According to r2SCAN+rVV10, the band of the bend of SiH bonded to three Si (2 modes per cell) at the reacting site after the step H2Se(g) → SeH* + H* (at the two atoms of one dimer (bare Si and bare Si)) on otherwise Cl-covered Si(001)-2×1 (2.4 nm² cell) (remark: not checked against measurements; this method's intensities are noisy on Si and Ge, and weak ones by twofold or more; the product may have lower forms) has an integrated IR absorption intensity per cell, polarised along the surface normal of 0.0 km/mol.

According to r2SCAN, a free-standing (110) nanofilm (thickness 0.67 nm) of wolfram [Im3̄m, cubic] (3 atomic layers, with 7 N atoms/nm² adsorbed in an ordered layer on the top face, 300 K, current along [001]) (remark: not checked against measurements) has a conductance per unit width in the ballistic limit (Fermi energy shifted by -0.2 eV) of 7.97 G₀/nm, a conductance per unit width in the ballistic limit (Fermi energy shifted by -0.1 eV) of 8.77 G₀/nm, a conductance per unit width in the ballistic limit (Fermi energy shifted by +0.1 eV) of 7.05 G₀/nm and a conductance per unit width in the ballistic limit (Fermi energy shifted by +0.2 eV) of 6.01 G₀/nm.

According to LDA, wurtzite Al0.67Sc0.33N with B on 16.7% of the cation sites ((0001) film at -2% biaxial strain, one quasi-random Al24Sc16B8N48 cell) (remark: the same calculation in r2SCAN+rVV10 missed its lab check) has an ordinary component of the high-frequency dielectric tensor, E ⊥ c of 5.79 and an ε∞ (E ∥ c) of 5.89.

According to PBEsol, the tetragonal P42/nmc phase of Hf₀.₅Zr₀.₅O₂ with Al (6.25% of cation sites) and Gd (6.25% of cation sites), charge-balanced by vacancies on 3.12% of the O sublattice (stress-free, one quasi-random Hf14Zr14Al2Gd2O62 cell) (remark: not checked against measurements; the tetragonal cell is distorted, and is tetragonal only on average) has an ε_∞ (mean) of 5.13.

According to LAK ΔSCF on r2SCAN geometries, a Ga atom (neighbours O at 1.83, 1.83 and 1.86 Å; H at 1.64 Å; nearest metal Zn at 3.09 Å; 1.64 Å from the defect) at an O vacancy holding two H (charge +2; as one H on metal and a hydroxyl; the missing O was bonded to 1 Ga and 2 Zn; nearest metals Ga at 2.1 Å, Zn at 2.2 Å, Zn at 2.5 Å, Zn at 3.3 Å and Ga at 3.9 Å) in InGaZnO₄ (amorphous, low density, 5.53 g/cm³) (remark: not checked against measurements; a learned potential made the glass; without the cell's charged background, about 0.2 eV higher per unit of positive charge) has a Ga 2p binding energy relative to the average for gallium in the defect-free film of -0.06 eV.

According to scalar-relativistic ωB97M-V, the H–Fe pair (neutral atoms, isolated) (lowest electronic state found, head-on collision, by centre-of-mass energy) (remark: not checked against measurements) has a minimum interatomic separation R_min in a collision at 1000 eV of 0.1526 Å and a minimum interatomic separation R_min in a collision at 3000 eV of 0.0750 Å.

According to HSE06-D3(BJ)//r2SCAN+rVV10, the reaction O-SiH2(NEt2)* + NH2 → O-SiH2(NEtCHMe)* + NH3 (hydrogen abstraction by a radical; following O-H* + SiH2(NEt2)2 → O-SiH2(NEt2)* + HNEt2; the grafted Si is bonded to one O of the surface) on α-cristobalite SiO₂(101) at a hydroxyl coverage of 4.9 nm⁻² (one OH per silanol Si) (1.63 nm² cell) (remark: not checked against measurements; no other adsorption site was searched) has a reactant adsorption energy (negative if bound) of -0.13 eV.

According to ωB97X-D3(BJ), gaseous CH2F (name: fluoromethyl radical) has a ZPVE of 0.674 eV.

According to ωB97X-D3(BJ), the gas-phase reaction Hf(N(CH3)2)3Cp + cyclo[NHSiH2NHSiH2] → Hf(cyclo[NSiH2NHSiH2])(N(CH3)2)3 + CpH (second reactant: a molecular model of a silazane ring of two Si; surface modeled: silicon nitride) has a Hf-N bond length in the first product (bond formed by the reaction) of 2.07 Å, a Mayer bond order (MBO) of the newly formed Hf–N bond in the first product of 0.97, a charge on Hf in the first product from Hirshfeld population analysis of 0.72 e, a H–C internuclear separation for the new bond in the second-listed product of 1.11 Å and a Mayer bond order (MBO) of the newly formed H–C bond in the second product of 0.92.

At the r2SCAN+rVV10 level, a Hf atom (in C9H24HfN3; bonded to 3 N, and to O of the surface) of the adsorbed product of the step O-H* + Hf(NEtMe)4 → O-Hf(NEtMe)3* + HNEtMe on germanium (100) surface (2×1) whose dimers each carry one hydrogen atom and one OH group, with all the groups on the same side of the row (coverage 0.78 per nm²) (remark: the product may have lower forms) shows a shortest Hf–N bond length of 2.01 Å, a largest bonded Hf–N distance of 2.08 Å, a Hf(adsorbate)-O(surface) bond distance of 1.95 Å and a height above the topmost non-hydrogen atom of the adsorbate-free surface of 1.8 Å.

According to r2SCAN + T-matrix and Boltzmann transport, B on the Al site in zinc-blende aluminium phosphide [F4̄3m, cubic] (neutral, 1e20 defects/cm³) (remark: this method missed its lab check) has an average inverse phonon lifetime due to defects at 1 THz of 0.050 ns⁻¹, an average inverse phonon lifetime due to defects at 1.5 THz of 0.29 ns⁻¹, an average inverse phonon lifetime due to defects at 2 THz of 1.1 ns⁻¹, an average inverse phonon lifetime due to defects at 3 THz of 9.4 ns⁻¹, an average inverse phonon lifetime due to defects at 4 THz of 45 ns⁻¹ and an average inverse phonon lifetime due to defects at 6 THz of 110 ns⁻¹.

According to HSE06, a N-site vacancy next to a H interstitial defect in beta-trisilicon tetranitride (charge -1, spin 1/2, on the N site with 3 Si at a mean 1.74 Å, about C1 symmetry, nucleus: Si with 1 H at 1.58 Å and 3 N at 1.74 to 1.77 Å, with the most spin) (remark: this charge is never the stable one) has a ∫(ρ↑ − ρ↓) dV over the atom's Voronoi cell of 0.294 electrons, an integrated s spin density inside the atomic PAW sphere of 0.057 electrons, an integrated p spin density inside the atomic PAW sphere of 0.089 electrons and an integrated d spin density inside the atomic PAW sphere of 0.015 electrons.

According to HSE06, K on the Al site in 2H-aluminium nitride (in its lowest form at each charge) (remark: not checked against measurements) has a minimum principal component of the elastic dipole tensor, charge state -1, Fermi level at the valence band maximum (positive for expansion) of 12.9 eV, a second-largest principal value of the elastic dipole tensor P_ij at q = -1 with the Fermi level at the valence band edge (positive sign for expansion) of 25.3 eV and a most positive principal value of the elastic dipole tensor for charge state -1, Fermi level pinned at the VBM (positive for an expansive defect) of 27.2 eV.

According to r2SCAN+rVV10, the reaction C5H5* + H* → CpH (ligand's removal by adsorbed hydrogen; following CpH → C5H5* + H*) on Mo(110) clean surface (1.12 nm² cell) has a ZPE contribution to the activation energy of -0.04 eV and a ZPE contribution to the reaction energy, taken to the separated products of 0.15 eV.

At the HSE06+rVV10 on r2SCAN+rVV10 geometries level, single Li atom on free-standing ML 1T-ZrS₂ with a top-bottom S vacancy pair at the shortest possible separation (remark: the same calculation in r2SCAN+rVV10 missed its lab check; the empty opening is metastable; a site away from the opening is lower) shows an adsorption energy at the most stable site, relative to the isolated atom (positive = bound) of 2.77 eV and an energy relative to an adatom on the pristine sheet at its deepest site of 0.18 eV.

At the HSE06 on r2SCAN geometries level, a Ga atom (bonded to 4 O; 3.39 Å from the defect) at interstitial H (charge -1; as H on metal; nearest metals In at 1.8 Å, Ga at 2.1 Å, Ga at 3.1 Å, Ga at 3.4 Å and Ga at 3.7 Å) in amorphous indium-gallium oxide (1:2 In:Ga) (remark: such values missed their lab check; a learned potential made the glass; usually not the lowest form at this charge) shows a quadrupole interaction constant C_Q of the ⁷¹Ga nucleus of 6.3 MHz.

At the HSE06 level, a Si dangling bond (backed by three Si) near the interface of Hf0.5Zr0.5O2/SiO2 on Si(001) (0.6 Å into the Si from interface 1, the upper (001) face of Si against SiO2) (remark: one site in one model; one charge is only metastable; this method failed its lab check) shows a thermodynamic charge-state transition energy (+1/0) from the top of the silicon valence band of -0.01 eV, a distance of the (+1/0) trap level below E_C of Si of 1.13 eV, an ε(+1/0) − E_VBM, a-SiO₂ of 3.96 eV, a CTL (+1/0) depth below the a-SiO₂ CBM of 3.51 eV, an ε(+1/0) − E_VBM, a-Hf₀.₅Zr₀.₅O₂ of 3.10 eV and a CTL (+1/0) depth below the a-Hf₀.₅Zr₀.₅O₂ CBM of 2.21 eV.

At the r2SCAN-D4//ωB97X-D3(BJ) level, gaseous SiH(NHtBu) (name: (tert-butylamido)hydridosilicon) (remark: not checked against measurements) shows a vertical ionization potential of 8.07 eV and an adiabatic IP of 7.67 eV.

At the PBEsol on r2SCAN geometries level, aluminum interstitial in amorphous Ru₇₂B₂₈ (relaxed from the largest voids, mean over sites) (remark: not checked against measurements; a learned potential made the glass; other atoms move most in some hops) shows a solution energy at the transition state of the lowest-barrier hop (bulk Al reference) of 1.86 eV.

According to r2SCAN+rVV10, TaCl₅ adsorbed on fluorinated monoclinic HfO₂(001) with 7.6 bridging F per nm² (coverage 0.95 per nm², intact) (remark: not checked against measurements; one of several forms of this termination; the surface is metastable, as it has a lower form) has an E_ads (negative for stable adsorption) of -1.86 eV.

At the LDA level, AlN:Zn,Mo (12.5 and 4.17 cat%, respectively), layered hexagonal structure with the layers fixed flat (stress-free, one quasi-random Al40Zn6Mo2N48 cell) (remark: not checked against measurements) shows an a lattice parameter of 3.292 Å and a lattice constant c of 4.211 Å.

According to optB88-vdW on rev-vdW-DF2 geometries, an ordered monolayer of the thiol C4H10S (R-SH → RS* + ½ H2, R = butyl) on bare Ru(0001) surface (4.54 molecules per nm², 2 per cell) (remark: this kind of calculation missed its lab check; such changes were mostly too negative; noisy by about 0.05 eV) has a work function shift relative to the uncoated surface of -2.29 eV.

At the DD-RSH-CAM level, Sc on the Al site in corundum (aluminium oxide) (remark: this charge state isn't settled) shows a nearest-neighbour distance d_NN of Sc (neighbour: O), charge -1 of 2.04 Å, a displacement of Sc from the lattice site in charge state -1 of 0.11 Å, a nearest-neighbour distance d_NN of Sc (neighbour: O), charge -2 of 2.03 Å, a displacement of Sc from the lattice site in charge state -2 of 0.25 Å, a nearest-neighbour distance d_NN of Sc (neighbour: O), charge -4 of 1.98 Å and a displacement of Sc from the lattice site in charge state -4 of 0.29 Å.

According to PBEsol on rescaled r2SCAN geometries, a free-standing 1.1 nm thick (111) film of Rh [Fm-3m] (5 atomic layers, with 8 O atoms/nm² adsorbed in an ordered layer on the top face) (remark: functionals differ widely on its moments) has a max. site magnetic moment of 0.00 μB.

At the TASK level, oxygen vacancy with 2 incorporated hydrogen atoms near the interface of amorphous HfO₂ on amorphous InGa₃Zn₂O₈ (2.0 Å into the amorphous HfO2 from interface 1) (remark: one site in one model; one charge is only metastable; the same calculation in HSE06 missed its lab check) shows an ε(+2/0) − E_VBM, a-InGa₃Zn₂O₈ of 3.04 eV.

At the HSE06 level, ScRuP [P6̄2m, hexagonal] (r2SCAN structure) shows a (ρ₀λ)_a, constant mean free path of 129 ×10⁻¹⁶ Ω m², a (ρ₀λ)_c, constant mean free path of 6.78 ×10⁻¹⁶ Ω m² and a ρλ product (constant mean free path, from the direction-averaged conductivity) of 18.4 ×10⁻¹⁶ Ω m².

At the LAK on r2SCAN geometries level, Si3Ge (P-4m2) with Te on 2.08% of the Si sites (7.5×10²⁰ cm⁻³) (ordered alloy, periodic array of neutral dopants, site beside 2 Si and 2 Ge, at the undoped r2SCAN lattice, site symmetry mm2, no spin-orbit coupling) (remark: not checked against measurements; another form is close in energy, and other methods may prefer it) shows a change in VBM energy due to doping, with the host atom cores as reference of -0.086 eV, an unfolded spectral weight of the valence band maximum of 98 %, an atom-projected weight of Te at the valence band edge E_V of 2.6 %, a ΔE_C on doping (host-core aligned) of -0.102 eV, a Bloch spectral weight of the CB edge of 97 % and a Te-projected weight of the conduction-band edge of 5.2 %.

At the PBEsol (partly with r2SCAN force constants) + T-matrix and Boltzmann transport level, Li on the Be site in wurtzite beryllia (charge -1, no free-carrier scattering, 1e20 defects/cm³) (remark: the same calculation in r2SCAN missed its lab check on dopants that give free carriers; the defect's scattering is probably a little low) shows a mean inverse phonon lifetime at 3 THz from defect-induced force-constant changes alone of 0.33 ns⁻¹, a mean inverse phonon lifetime at 4 THz from defect-induced force-constant changes alone of 1.2 ns⁻¹, a mean inverse phonon lifetime at 6 THz from defect-induced force-constant changes alone of 8.9 ns⁻¹, a mean inverse phonon lifetime at 8 THz from defect-induced force-constant changes alone of 62 ns⁻¹, a mean inverse phonon lifetime at 12 THz from defect-induced force-constant changes alone of 66 ns⁻¹ and a mean inverse phonon lifetime at 16 THz from defect-induced force-constant changes alone of 65 ns⁻¹.

At the ωB97M(2)//PBE0-D3(BJ) level, the gas-phase reaction Hf(MeCp)Et3 → Hf(MeCp)Et2 + Et (remark: not checked against measurements) shows a BDE at 298 K of 308.0 kJ mol⁻¹.

At the r2SCAN level, NiAl [Pm-3m] (in shear on (123) along [-1-11], other stresses relaxed) shows a volume strain ε_V under 21% applied shear strain of 0.8 %, a volume strain ε_V under 24.5% applied shear strain of 1.0 %, a volume strain ε_V under 28% applied shear strain of 1.2 %, a volume strain ε_V under 29.8% applied shear strain of 1.3 %, a volume strain ε_V under 31.5% applied shear strain of 1.4 % and a volume strain ε_V under 35% applied shear strain of 1.5 %.

At the transition-state theory on r2SCAN+rVV10 level, the reaction AcOH* → AcOH at a full inhibitor layer of acetic acid (bound by AcOH + OH* → C2H3O2* + H2O; 3.9 per nm²) on a-Ta₂O₅ (4.7 OH/nm²) (1.27 nm² cell) (remark: this method missed its lab check on layers' densities and losses; an unconfirmed saddle; one patch of a glass that a learned potential made; the loss may only thin the layer; the saddle may be that of another motion; the slab has a lower form; with estimated vibrations) shows a log10 of the site-normalized net reaction rate in s⁻¹ at 150 °C, with competing channels neglected of 1.1, a log10 of the site-normalized net reaction rate in s⁻¹ at 250 °C, with competing channels neglected of 3.5, a log10 of the site-normalized net reaction rate in s⁻¹ at 350 °C, with competing channels neglected of 5.1 and a log10 of the site-normalized net reaction rate in s⁻¹ at 450 °C, with competing channels neglected of 6.3.

At the optB88-vdW//rev-vdW-DF2 level, CH₃CH₂CH₂CH₃/RuAl(100) (Al-terminated) (remark: the same calculation in rev-vdW-DF2 missed its lab check) shows an adsorption energy (negative values indicate binding) of -0.46 eV and a formation energy w.r.t. CH₄(g) + H₂(g) of 1.50 eV.